Pd2TeSe2 (space group P21/m, monoclinic); r2SCAN; ε″ (interband, 3 eV) 7.9; ε″ (interband, 5 eV) 4.8
La2Pd2Pt6Sb (space group Amm2); r2SCAN; elastic constant C11 241 GPa; elastic constant C12 80.7 GPa; elastic constant C13 137 GPa; elastic constant C22 186 GPa; elastic constant C23 118 GPa; elastic constant C33 214 GPa
AuHgBr4 (space group C2/c, monoclinic); r²SCAN+rVV10; magnetic moment per atom 0.00 Bohr magnetons per atom
Ga2PtMgBa (space group Imm2, orthorhombic); r2SCAN; mean Bader charge on barium atoms 1.23 e; mean Bader charge on magnesium atoms 1.47 e; mean Bader charge on platinum atoms -1.77 e; mean Bader charge on gallium atoms -0.46 e
Zn3Pd4CaSr2 (space group P-4m2, tetragonal); r2SCAN; formation enthalpy -0.58 eV per atom
Rb2FrAt3 (space group P-3m1, trigonal); r²SCAN+rVV10; formation enthalpy -1.51 eV per atom
Zn4Zr5 (space group P63/mcm, hexagonal); r2SCAN; modulus of rigidity 48.2 GPa; Young's modulus E 125 GPa; Poisson's ratio ν 0.30; ρ 6.92 g/cm3; bulk modulus 102 GPa; universal anisotropy factor A_U 0.10
Ag6CuS4 (space group C2); r2SCAN; electronic DOS at the Fermi energy 0.39 per eV per atom
InMg2Sc (space group Amm2, orthorhombic); r2SCAN; Mg–Mg nearest-neighbor distance 3.05 angstrom; distance between the nearest magnesium and indium atoms 3.06 angstrom; distance between the nearest scandium and indium atoms 3.09 angstrom; distance between the nearest scandium and magnesium atoms 3.10 angstrom
Sr7Ba (space group Fm-3m, cubic); r2SCAN; 5d-projected local density of states at the Fermi level per eV per barium atom 0.57; 4d-projected local density of states at the Fermi level per eV per strontium atom 0.71
WSc2C3 (space group Pbam, orthorhombic); r2SCAN; formation enthalpy -0.46 eV per atom
BaGaSbS4 (space group P21/m); HSE06; calculated minimum direct band gap 3.10 eV; calculated E_g^SOC 3.03 eV; calculated lowest direct bandgap including spin-orbit interaction 3.06 eV
Os4NdB4 (space group P42/n, tetragonal); r2SCAN; R(450 nm) 47 %; R(550 nm) 49 %; R(633 nm) 48 %; R(650 nm) 48 %
C6H4FeN3O4S (space group P-1); r²SCAN+rVV10; maximum spin moment within an atomic sphere 1.26 Bohr magnetons
selenious anhydride (space group P212121, orthorhombic); r²SCAN+rVV10; electron effective mass m* 1.80 m₀
In4AgY5 (space group P4/mmm, tetragonal); r2SCAN; elastic constant C11 83.0 GPa; elastic constant C12 45.8 GPa; elastic constant C13 57.6 GPa; elastic constant C33 83.6 GPa; elastic constant C44 47.2 GPa; elastic constant C66 43.4 GPa
Mn4CsCl9 (space group I41/a, tetragonal); HSE06; highest Mn on-site moment magnitude within atom-centered spheres 4.45 Bohr magnetons
Np6PuO12 (space group R-3); HSE06; calculated minimum direct band gap 0.83 eV
Al2Au4AgMn (space group R-3m, rhombohedral); r2SCAN (remark: metallic, and in good metals electrons carry most of the heat); ratio of bulk to shear moduli (K/G) 6.90; longitudinal speed of sound 3.51 km/s; shear sound velocity 1.22 km/s; v_m 1.39 km/s; Θ_D 163 K; lower limit of lattice thermal conductivity 0.51 W/m·K
YLaC4 (space group C2/m, monoclinic); r2SCAN; mean Bader charge on lanthanum atoms 1.81 e; mean Bader charge on yttrium atoms 1.98 e; mean Bader charge on carbon atoms -0.95 e
Ga4Rh2Mn (space group P4/mmm, tetragonal); r2SCAN; d(log moment)/d(log volume) 0.96; bulk modulus 143 GPa
RuMg2Ag3O6 (space group C2/m, monoclinic); r²SCAN shifted to the HSE06 gap; long-wavelength index of refraction 2.56; ε_∞ 6.57; refractive index n (λ = 589 nm) 3.13; zero-frequency electronic birefringence Δn(0) 0.207; birefringence Δn at 589 nm 0.680; threshold energy for direct absorption of 1 per micrometer 2.12 eV
Cu2Pt3Sc2 (space group C2/m, monoclinic); r2SCAN; elastic constant C11 195 GPa; elastic constant C12 130 GPa; elastic constant C13 92.5 GPa; elastic constant C22 224 GPa; elastic constant C23 93.8 GPa; elastic constant C33 233 GPa
InMg5 (space group P-62m, hexagonal); r2SCAN; Bader volume averaged over Mg sites 13.4 Å3; Bader volume averaged over In sites 54.7 Å3
Pd7ScBa2P3 (space group I-4m2, tetragonal); r2SCAN; 5d-projected local density of states at the Fermi level per eV per barium atom 0.24; 3d-projected local density of states at the Fermi level per eV per scandium atom 0.24; 4d-projected local density of states at the Fermi level per eV per palladium atom 0.26; 3p-projected local density of states at the Fermi level per eV per phosphorus atom 0.51
Nb10Ge6B (space group P-31m, trigonal); r2SCAN; R(450 nm) 48 %; R(550 nm) 50 %; R(633 nm) 57 %; R(650 nm) 58 %
Mg4La (space group Immm, orthorhombic); r2SCAN; hyperbolic bandwidth 0.00 eV; average interband dielectric loss factor ε″ over the 800–2500 nm band 51
Cu4Pd (space group I4/m, tetragonal); r2SCAN; bulk modulus B_0 168 GPa
IrCoWV (space group Pmmm, orthorhombic); r2SCAN; 3d-projected local density of states at the Fermi level per eV per vanadium atom 1.02; 5d-projected local density of states at the Fermi level per eV per tungsten atom 0.66; 3d-projected local density of states at the Fermi level per eV per cobalt atom 0.66; 5d-projected local density of states at the Fermi level per eV per iridium atom 0.38
Mn2YP2 (space group I4/mmm, tetragonal); r2SCAN; mean Bader charge on yttrium atoms 1.74 e; mean Bader charge on manganese atoms 0.57 e; mean Bader charge on phosphorus atoms -1.44 e
FeMn3Zr2 (space group C2, monoclinic); r2SCAN; modulus of rigidity 62.5 GPa; Young's modulus E 152 GPa; Poisson's ratio ν 0.21; ρ 7.02 g/cm3; bulk modulus 88.5 GPa; universal anisotropy factor A_U 0.17
Ce2Rh6P (space group Fm-3m); r2SCAN; optical absorption per unit volume of a small spherical particle in water between 400 and 700 nm 9.2 μm²/μm³; optical absorption per unit volume of a small spherical particle in water between 700 and 1350 nm 4.7 μm²/μm³